Simulation summary

Formula & Space group & System & Theory & Remark & Result \\
\hline
hydroxylated (0001) surface of hexagonal La2O3 with 10.0 OH groups per nm² & - & O atom (bonded to H and C, and to La of the surface; donating an H bond to O) of intact adsorbed HCOOH, surface coverage 0.83 nm⁻² & r2SCAN ΔSCF on r2SCAN+rVV10 geometries & its lab check passed, but had no case like this; one of several forms of this termination; the surface is metastable, as it has a lower form; the substrate's O line converged slowly; at best metastable, as a reacted form is lower; a bond of the surface opens; a little less sure, as it converged slowly & core-level O 1s binding-energy shift (relative to the substrate's own line) 3.88 eV; final-state (screening) part of the O 1s shift (relative to the substrate's own line) 1.63 eV \\
H interstitial near the Al2O3/Al0.25Ga0.75N(0001) interface & - & 2.1 Å into amorphous Al2O3 from interface 2, N face (000-1) of Al0.25Ga0.75N against Al2O3, bonded to 1 O at charge +1 and to 2 Al at charge -1 & HSE06 hybrid DFT & one site in one model; its depth differs with its charge; this method missed its lab check & effective correlation energy U (charge 0) -3.08 eV \\
reaction SiH2I2* → SiH2I* + I* on Si-terminated IrSi(011) (axes b < a < c) precovered with 2.5 CH2CHCH2 per nm² & - & 1.57 nm² surface supercell & harmonic transition-state theory on rev-vdW-DF2 & this method missed its lab check on clean surfaces' barriers; it may split as it lands; the saddle is mainly another motion than the bond's breaking & log10 of the forward rate constant in s⁻¹ (200 °C) 5.3; log10 of the forward rate constant in s⁻¹ (300 °C) 6.5; log10 of the forward rate constant in s⁻¹ (400 °C) 7.4 \\
gaseous CoH(cod) & - & name: (1,5-cyclooctadiene)hydridocobalt & ωB97M-V//ωB97X-D3(BJ) & not checked against measurements; spin-contaminated & anion vertical detachment energy 0.72 eV \\
the aqueous cleavage of the Ge-O bond of Ge(SiH3)3-OH (a cluster model of SiGe) by OH⁻ & - & 3 further explicit waters, etchant at 1 mol/L, associative path & PBE0-D3(BJ)/SMD//B3LYP-D4 & this method missed its lab check; the change with temperature is unreliable & log10 of the Eyring rate per bond in s⁻¹ (80 °C, 1 mol/L of etchant) 6.4 \\
amorphous In-Zn-O with In:Zn = 1:2 & - & 12 O atoms (those within 4 Å of the defect) at interstitial H (charge -1; as H on metal; nearest metals Zn at 1.8 Å, In at 2.0 Å, Zn at 2.8 Å, Zn at 3.0 Å and In at 3.0 Å) & r2SCAN meta-GGA & not checked against measurements; a learned potential made the glass; usually not the lowest form at this charge; without the cell's charged background, about 0.2 eV higher per unit of positive charge & mean initial-state O 1s binding-energy shift (relative to the same atoms without the defect) -0.17 eV \\
HfZrO4 & Pc & C on O's site next to Y on Zr's site, polar orthorhombic phase, Hf and Zr in alternate (001) planes, charge +2, at a 4-fold site of O, C1 symmetry, local vibrational mode: the 2nd highest of 2, an asymmetric O-C-O stretch & r2SCAN meta-GGA & - & share of the mode's kinetic energy (on the defect's C) 0.65; share of the mode's kinetic energy (on an O 1.39 Å from the defect's C, the higher in share of 2 such) 0.16; share of the mode's kinetic energy (on an O 1.39 Å from the defect's C, the lower in share of 2 such) 0.16 \\
rutile GeO2 & P42/mnm & N on O's site, net spin 1 μB at charge +2 and 0 μB at charge +1, in a metastable form at charge +2 & DD-r2SCAN & one charge is never the lowest (negative U); from an extrapolated curve; such values missed their lab check & relaxation energy (charge +2, from the geometry of charge +1) 1.90 eV; Huang Rhys factor (charge +2, from the geometry of charge +1) 48 \\
InGaZnO4 (amorphous, surface OH: 6.9 nm⁻²) & - & band of the bend of OH bonded to Ga and In (the higher in wavenumber of 2 such; one mode per cell) at the reacting site after the step O-AlCl2* + H2O → O-AlCl(OH)* + HCl (earlier: AlCl3 monomer binds at O-H and loses Cl as HCl), 1.2 nm² supercell & rev-vdW-DF2 & not checked against measurements; one small patch, and a learned potential made the glass; the product may have lower forms & infrared intensity (per cell, field normal to the surface) 4.4 km/mol \\
hydroxylated α-Al2O3(0001), with 15.3 bridging OH per nm² & - & band of the bend of OH bonded to two Al (mixed with the bend of OH bonded to two Al and Zn; the 4th highest in wavenumber of 4 such; one mode per cell) at the reacting site after the step O-SiMe3* + ZnEt2 → O-ZnEt* + SiMe3Et (earlier: SiMe3(NMe2) binds at O-H and loses NMe2 as HNMe2), 1.4 nm² cell & rev-vdW-DF2 & such values missed their lab check in r2SCAN+rVV10; the product may have lower forms; less sure, as it couples to atoms that were held & harmonic wavenumber 648 cm-1 \\
amorphous In-Ga oxide (In:Ga = 1:1) & - & O atom (bonded to 3 Ga; 3.01 Å from the defect) at an O vacancy holding one H (charge +1; as H on metal; the missing O was bonded to 3 In and 1 Ga; nearest metals Ga at 1.9 Å, In at 2.3 Å, In at 2.6 Å, In at 2.7 Å and Ga at 3.6 Å) & r2SCAN meta-GGA & such values missed their lab check; a learned potential made the glass & quadrupole coupling C_Q of ¹⁷O 6.98 MHz; field-gradient asymmetry η 0.18 \\
AlN(10-10) + 2.2 Cl/nm² (adsorbed on the bare surface) & - & surface unit cell of 0.93 nm² & HSE06//r2SCAN+rVV10 & - & shift of the vacuum level from the unmodified surface (against the potential deep in the slab) 1.20 eV \\
1st intermediate of aq. Si-Ge cleavage by HF (SiF3-Ge(SiH3)3, cluster model for SiGe) & - & 3 further explicit waters, etchant at 1 mol/L, associative path; at this point: adduct & ωB97M-V/SMD//B3LYP-D4 & - & Si-Ge Wiberg bond order (bond to the leaving group) 0.86; intrinsic atomic orbital charge on the central Si 1.75 e; intrinsic atomic orbital charge on the leaving Ge -0.39 e \\
amorphous In-Zn-O with In:Zn = 2:1 & - & O atom (bonded to 3 In and 1 Zn; 3.78 Å from the defect) at interstitial H (charge +1; as a hydroxyl; nearest metals In at 2.6 Å, In at 2.7 Å, In at 2.7 Å, Zn at 2.8 Å and In at 2.9 Å) & r2SCAN meta-GGA & such values missed their lab check; a learned potential made the glass; includes a lasting rearrangement of the glass & quadrupole coupling C_Q of ¹⁷O 3.79 MHz; field-gradient asymmetry η 0.39 \\
RuO2 & P42/mnm, No. 136 & interstitial He atom, helium pressure of 1 bar, provided no compound is formed & r2SCAN meta-GGA & not checked against measurements; run without spin, though r2SCAN would give the crystal moments & log10 of the solubility in He atoms per host atom (100 °C) -36.4; log10 of the solubility in He atoms per host atom (400 °C) -23.0; log10 of the solubility in He atoms per host atom (800 °C) -16.8 \\
zinc-blende GaSb & F-43m & Co on Ga's site, charge -1, 3 unpaired electrons, no free-carrier scattering & PBEsol (partly with r2SCAN force constants) + T-matrix and Boltzmann transport & the same calculation in r2SCAN missed its lab check on dopants that give free carriers; the defect's scattering is probably a little low; leaves out scattering by the defect's spin or reorientation; the host's gap nearly or wholly closes in this functional & lattice thermal conductivity at 300 K (1e17 defects/cm³) 29.9 W/(m K); lattice thermal conductivity at 300 K (1e18 defects/cm³) 29.9 W/(m K); lattice thermal conductivity at 300 K (1e19 defects/cm³) 29.0 W/(m K); lattice thermal conductivity at 300 K (1e20 defects/cm³) 23.8 W/(m K); lattice thermal conductivity at 300 K (1e21 defects/cm³) 13.0 W/(m K) \\